Formula  Space group  Case  expt.  Method  net spin moment [μ_B/atom]
CoRhIn₂O₈  P1̄  -  -  HSE06 hybrid DFT  0.3
Cu3Au-type Ni₃Mn  -  on the lattice of Ni3Pd  unstrained Ni3Mn (Cu3Au(L1_2) type, ordered, Pm-3m): saturation moment per atom = 1.1 μB (extrapolated to 0 K, highest reported value)  LAK  1.5